Computed values

Q: What does r²SCAN+rVV10 give for the reaction O-H* + InCl3 → O-InCl2* + HCl (first ligand exchange) on amorphous InGaZnO4 with 6.9 OH per nm² (1.16 nm² cell) (remark: one patch of a glass that a learned potential made)?
A: The top of the slab's occupied states referenced to vacuum after the step once any gaseous product has left is -6.51 eV, the lowest unoccupied energy level of the product slab with respect to vacuum, without any gaseous by-product is -4.68 eV and the Δμ⊥ per cell after the step vs. the surface before it (positive outward, any gas product removed) is -0.45 e Å.

Task: estimate the DD-PBE0 on HSE06 geometries result for Ca(In) in cubic diindium trioxide (charge state 0, total spin 1/2, In site with CN = 6 (avg. In–O 2.18 Å), point group ≈ C1) (remark: a lower, rearranged state exists).
Answer: total calcium spin population 0.00 electrons, total indium spin population -0.03 electrons and total oxygen spin population 1.03 electrons

Q: What does DFT-PBEsol give for the Sc adatom on Al2Sc(111) (C15 phase, Al-terminated) (unreconstructed surface, lowest-energy termination) (remark: not checked against measurements)?
A: The effective formation energy at 300 °C relative to the stoichiometric bulk crystal is 0.37 eV.

Task: estimate the HSE06 on r²SCAN geometries result for Mg on In's site at the coherent twin boundary on (111) in InAs (space group F-43m) (a rotation twin, charge -1) (remark: not checked against measurements).
Answer: dopant segregation energy at the site closest to the fault plane, taken from the side of the polar fault with the lower dopant energy, negative values meaning segregation is favored -0.003 eV

Q: What does HSE06-D3(BJ)//r²SCAN+rVV10 give for the reaction NH2* + H* → NH3(g) (recombinative desorption) at two neighbouring top atoms (Ga-NH2 and Ga-H) on (0001) surface of GaN with hydrogen coverage outside the reaction site and a single magnesium atom in the nearest like top-layer position not bonded to that site (75% H coverage of the top-layer atoms, lateral cell area 1.05 nm²) (remark: r2SCAN+rVV10 missed its lab check on barriers; the surface rearranged as it relaxed)?
A: The overall energy barrier including desorption (largest rise from any state to a later one) is 1.48 eV.

Task: estimate the r²SCAN + a Boltzmann size-effect model result for LuNi4B (space group P6/mmm) ((11-20) surface orientation, [0001] transport direction, no grain boundaries, purely diffuse surface scattering) (remark: not checked against measurements; its bulk resistivity comes from a calculation that missed its lab check).
Answer: electrical resistivity at T = 295 K for a square cross-section interconnect line with 5 nm width 18.3 uOhm cm, electrical resistivity at T = 295 K for a square cross-section interconnect line with 10 nm width 14.1 uOhm cm and electrical resistivity at T = 295 K for a square cross-section interconnect line with 20 nm width 12.0 uOhm cm

Q: What does transition-state theory on RPBE//r²SCAN+rVV10 give for the reaction N-H* + HfCl4 → N-HfCl3* + HCl (first ligand exchange) on aminated monoclinic HfO2(001), with 3.8 bridging NH2 and 3.8 bridging OH per nm² (surface cell area 1.06 nm²) (remark: r2SCAN+rVV10 missed its lab check on barriers; other bonds change too; the products lie above the transition state)?
A: The log10 of the surface reaction rate constant in s⁻¹, starting from the adsorbed state, at 100 °C is -10.5, the log10 of the surface reaction rate constant in s⁻¹, starting from the adsorbed state, at 200 °C is -5.5, the log10 of the surface reaction rate constant in s⁻¹, starting from the adsorbed state, at 300 °C is -2.3 and the log10 of the surface reaction rate constant in s⁻¹, starting from the adsorbed state, at 400 °C is 0.0.

Task: estimate the PBE0-D3(BJ) result for gaseous In(SiH3)Cl2.
Answer: In-Si bond distance, center to ligand 2.555 Å, In-Cl bond distance, center to ligand 2.328 Å, q(In) of the central atom, IAO 0.78 e and QTAIM charge on the central In 1.13 e

Task: estimate the rev-vdW-DF2//r²SCAN+rVV10 result for the reaction O-H* + MoF6 → O-MoF5* + HF on disordered RuO2 layer on Ru(0001), with 3.8 OH per nm² (a model of ruthenium's native oxide) (1.57 nm² surface unit cell) (remark: r2SCAN+rVV10 missed its lab check on barriers; a higher saddle may lie on the way; a structure isn't fully relaxed; its electronic state is in doubt; one patch of a glass that a learned potential made; the reference surface relaxed to a lower form).
Answer: barrier height measured from the adsorbed state 0.40 eV and ΔETS (vs. separated reactants) -0.75 eV

Q: What does rev-vdW-DF2 give for the reaction iPr-amd* → CH3CH(CH3)NC(CH3)NC(CH3)CH3* + H* on Co/Si-terminated CoSi(100) (iPr-amd: N,N'-diisopropylacetamidinate) (remark: not checked against measurements)?
A: The ΔE_rxn (species adsorbed separately) is 0.29 eV.

Task: estimate the ωB97M-V//ωB97X-D3(BJ) result for gaseous ZrMe⁻ (triplet, anion of: methylzirconium) (remark: the singlet is spin-contaminated, so the true gap is probably about twice this).
Answer: Eel(S = 0) − Eel(S = 1) 0.29 eV

Task: estimate the r²SCAN+rVV10 result for SiH(NMe2)3 adsorbed on hydroxylated wurtzite ZnO(10-10), with 3.0 terminal OH, 3.0 bridging OH and 3.0 H2O per nm² (molecularly adsorbed at 0.75 per nm²).
Answer: distortion energy of the surface on adsorption 0.05 eV, energy cost of distorting the adsorbate from its free geometry to its adsorbed geometry 0.07 eV, adsorbate-slab interaction energy, excluding deformation energies -0.97 eV and nonlocal correlation contribution to the adsorption energy (dispersion) -0.52 eV

Task: estimate the rev-vdW-DF2 result for C2H6 adsorbed on the Si-terminated CoSi2(111) surface.
Answer: ΔE_ZPE,ads 0.01 eV, net QTAIM charge on the adsorbate -0.03 e, adsorption-induced work function shift Δφ for a surface area of 1.12 nm² per adsorbate -0.07 eV and highest unscaled harmonic adsorbate frequency ω_max 3007 cm-1

Q: What does DFT-r2SCAN give for N(O)-V(O) in C-type yttrium sesquioxide (global-minimum configuration found for each charge state) (remark: not checked against measurements)?
A: The V_rel (q = -1, EF = VBM) is 5.3 Å³, the relaxation volume in charge state -1 with the Fermi level at the conduction band minimum is 0.9 Å³, the minimum dE_f/dε over defect orientations for biaxial tensile strain in the (001) plane, q = -1, EF at the VBM is -63 meV/%, the upper bound over defect orientations of the formation energy change per unit tensile biaxial strain in the (001) plane, charge -1, Fermi level at VBM is -40 meV/%, the strain sensitivity of the defect formation energy under [110] uniaxial tensile stress, signed minimum over orientations (q = -1, Fermi level at VBM) is -34 meV/% and the maximum strain derivative of the defect formation energy over orientations, uniaxial tension along [110], charge state -1, Fermi level at the VBM is -2 meV/%.

Task: estimate the r²SCAN ΔSCF on r²SCAN+rVV10 geometries result for a surface Ta atom (bonded to 5 N, and to O of the adsorbate; 0.6 Å below the adsorbate-free surface's top heavy atom) beside intact adsorbed EtOH on clean c-TaN(100) with a distorted structure (adsorption density 0.65 nm⁻²) (remark: its lab check passed, but had no case like this; the thin slab distorts; the surface is metastable, as it has a lower form; the slab is probably too thin, so it may be 0.4 eV off).
Answer: Ta 4f7/2 CLS relative to the substrate component -0.07 eV, initial-state contribution to the Ta 4f7/2 core-level shift relative to the substrate peak -0.20 eV and ΔBE_final(Ta 4f7/2) vs. substrate peak 0.13 eV

Task: estimate the DFT-r2SCAN result for a Ga atom (bonded to 4 O at 1.84 to 1.90 Å) (the higher in coupling of 2 such) in a-In–Ga–Zn–O with cation ratio In:Ga:Zn = 3:2:1 (defect-free, melt-quenched sample 2) (remark: such values missed their lab check; a learned potential made the glass).
Answer: C_Q(⁷¹Ga) 23.6 MHz and asymmetry parameter η of the electric field gradient tensor 0.60

Task: estimate the DFT-r2SCAN result for an O atom (bonded to 4 Zn; 3.08 Å from the defect) at interstitial H (charge +1; as a hydroxyl; nearest metals Ga at 2.2 Å, Zn at 2.4 Å, Zn at 2.5 Å, Zn at 2.6 Å and Ga at 2.7 Å) in amorphous Ga-Zn-O with Ga:Zn = 1:1 (remark: such values missed their lab check; a learned potential made the glass).
Answer: electric quadrupole coupling constant C_Q of the O-17 nucleus 3.42 MHz and asymmetry parameter η of the electric field gradient tensor 0.25

Q: What does harmonic transition-state theory on RPBE//rev-vdW-DF2 give for the elementary step IrCl(CO)2* + * → Ir(CO)2* + Cl* on Ir(111)?
A: The log₁₀ of the forward rate constant kf (s⁻¹) at 200 °C is 10.9, the log₁₀ of the forward rate constant kf (s⁻¹) at 300 °C is 11.3, the log₁₀ of the forward rate constant kf (s⁻¹) at 400 °C is 11.7 and the common logarithm of the rate constant of the back reaction in s⁻¹ per site, at 300 °C and unit coverages is 10.9.

Task: estimate the r²SCAN+rVV10 result for the etch step (*Si)2SiBr2 + HBr(g) → (*Si)SiBr3 + *SiH (HBr breaking the Si-Si back bond; once the site has reacted with 1 HBr) on Si(100)(2×1)-Br, one Br atop each dimer atom (surface unit cell of 1.18 nm²) (remark: includes the strain of a crowded layer).
Answer: silicon-bromine distance in the transition-state geometry, for the bond that forms 3.34 Å, silicon-hydrogen distance in the transition-state geometry, for the bond that forms 1.72 Å, interatomic Br-H distance in the activated complex (bond cleaved by the reaction) 1.97 Å, Si···Si separation in the transition state, a bond that is broken 2.86 Å and lower bound on ν‡, the imaginary frequency at the saddle point 472 cm-1

Task: estimate the scalar-relativistic CCSD(T) result for the isolated neutral P–Fe diatomic system (most stable electronic state found, E = 0 for the dissociated atoms) (remark: not checked against measurements).
Answer: energy relative to the separated atoms at R = 1.1 Å 35.29 eV, energy relative to the separated atoms at R = 1.2 Å 22.23 eV, energy relative to the separated atoms at R = 1.4 Å 7.444 eV, energy relative to the separated atoms at R = 1.5 Å 3.925 eV, energy relative to the separated atoms at R = 1.6 Å 1.560 eV and energy relative to the separated atoms at R = 1.8 Å -0.609 eV

Q: What does optB86b-vdW on r²SCAN geometries give for vacancy-assisted Ti migration in WSi2 (tungsten silicide) (space group I4/mmm) (substitutional on the W site, paired with V_W) (remark: not checked against measurements; may not be converged with the cell's size)?
A: The solute–vacancy binding energy (positive = attractive) is 0.03 eV.

Task: estimate the r²SCAN-D4//ωB97X-D3(BJ) result for H⁺ fragment ion production via e⁻ + NH2F → NHF + H⁺ + 2e⁻ in the gas phase (remark: not checked against measurements).
Answer: reaction threshold energy from thermochemistry at 0 K 17.21 eV

Task: estimate the scalar-relativistic r²SCAN result for the isolated neutral Ne–Mg diatomic system (spin treatment: unrestricted, state: lowest found).
Answer: total spin squared ⟨S²⟩ at an interatomic distance of 0.1 Å 2.34, total spin squared ⟨S²⟩ at an interatomic distance of 0.125 Å 2.00, total spin squared ⟨S²⟩ at an interatomic distance of 0.15 Å 2.01, total spin squared ⟨S²⟩ at an interatomic distance of 0.2 Å 2.01, total spin squared ⟨S²⟩ at an interatomic distance of 0.25 Å 2.02 and total spin squared ⟨S²⟩ at an interatomic distance of 0.3 Å 2.02

Q: What does RPBE//r²SCAN+rVV10 give for the reaction Zr(NH2)* + F* + NH3(g) → Zr(NH2)2* + HF(g) at a top Zr atom (originally bonded to 6 F) on ZrF4(100) in the β phase (surface unit cell of 1.54 nm²) (remark: not checked against measurements; a state may be metastable)?
A: The ligand uptake energy (negative = exothermic) is 1.02 eV.

Q: What does DFT-PBEsol give for polar orthorhombic (Pca21) HfO2 with La on 6.25% of the cation sites and Nb on 6.25% of the cation sites (stress-free, one quasi-random Hf28La2Nb2O64 cell) (remark: not checked against measurements)?
A: The cell parameter a is 5.252 Å, the cell parameter b is 5.056 Å and the c is 5.077 Å.

Q: What does transition-state theory on PBE0-D3(BJ) give for the gas-phase reaction HfCp2Me2 + HF → HfCp2MeF + CH4 (remark: not checked against measurements; the reactants first form a complex; the barrier from the reactants' complex may be much higher)?
A: The log10 of the rate per molecule in s⁻¹ at a co-reactant partial pressure of 100 Pa and 200 °C is 2.2, the log10 of the rate per molecule in s⁻¹ at a co-reactant partial pressure of 100 Pa and 300 °C is 2.2 and the log10 of the rate per molecule in s⁻¹ at a co-reactant partial pressure of 100 Pa and 400 °C is 2.2.

Q: What does rev-vdW-DF2 give for TiCpCl adsorbed on Al-terminated Al3Ti(110)?
A: The net QTAIM charge on the adsorbate is -0.20 e, the adsorption-induced work function shift Δφ for a surface area of 1.4 nm² per adsorbate is -0.32 eV and the highest unscaled harmonic adsorbate frequency ω_max is 3159 cm-1.

Task: estimate the DFT-r2SCAN result for polar orthorhombic (Pca21) HfO2 with Gd on 6.25% of the cation sites and compensating vacancies on 1.56% of the O sites ((111) film at -2% biaxial strain, one quasi-random Hf30Gd2O63 cell, single domain, axis 1 the long one and 3 along the polarization as counted from fluorite) (remark: not checked against measurements).
Answer: effective piezoelectric coefficient d33,f of a clamped film along the film normal -3.59 pm/V

Q: What does ωB97M-V/SMD//B3LYP-D4 give for the aqueous cleavage of the In-O bond of In(OH)2(H2O)-OGa(OH)2(H2O) (a cluster model of an oxide of In, Ga, Zn or Sn, such as IGZO or ITO) by H2O2 (keeping its O-O bond) (with 3 extra explicit water molecules and 1 M etchant, route where the new group first attaches to the metal) (remark: this method missed its lab check; includes the metal's uptake of water; the metal may hold too few waters; forms with a further bridge, which can be much lower, were left out)?
A: The ΔG of the product complex vs. separated reactants (25 °C) is -10.9 kJ mol⁻¹.

Q: What does r²SCAN+rVV10 give for (Mg, Ta)-codoped w-AlN with Mg on 25% and Ta on 12.5% of cation sites ((0001) film, εxx = εyy = -3%, single SQS cell (Al30Mg12Ta6N48)) (remark: not checked against measurements)?
A: The cell parameter a is 3.121 Å and the c is 5.181 Å.

Q: What does harmonic transition-state theory on RPBE//rev-vdW-DF2 give for the reaction AlCpI* → Al(Cp)* + I* on Al/Co-terminated CoAl(110) (remark: close to its periodic image, so may depend on the cell's size; an earlier saddle may be higher)?
A: The log₁₀ of the forward rate constant kf (s⁻¹) at 200 °C is 5.0, the log₁₀ of the forward rate constant kf (s⁻¹) at 300 °C is 6.2, the log₁₀ of the forward rate constant kf (s⁻¹) at 400 °C is 7.1 and the common logarithm of the rate constant of the back reaction in s⁻¹ per site, at 300 °C and unit coverages is -2.2.

Q: What does DFT-r2SCAN give for Mo (molybdenum) (space group Im-3m) (stretched along [111] with all other stress components relaxed to a constant 4 GPa hydrostatic pressure, stress and strain in excess of their hydrostatic values)?
A: The ΔV/V0 at 1% tensile strain is 0.3 %, the ΔV/V0 at 2.5% tensile strain is 0.9 %, the ΔV/V0 at 5% tensile strain is 1.7 %, the ΔV/V0 at 7.5% tensile strain is 2.6 %, the ΔV/V0 at 10% tensile strain is 3.5 % and the ΔV/V0 at 12.5% tensile strain is 4.3 %.